thermal ALD of Rh on Rh(100) from Rh(acetylacetonate)(CO)₂, followed by HCOOH, doses: 10 Pa for 2 s then 100 Pa for 10 s, with 5 s purges, acac: acetylacetonate; a mean-field microkinetic model on optB88-vdW//rev-vdW-DF2 (worse than guessing on published processes) (remark: this model missed its lab check; the model has no sink for the precursor's carbon, so any that stays limits growth; saturation is unsure, as dense layers rebuild the surface); lower bound of the atomic layer deposition temperature window, scanned over 50–400 °C: 400 °C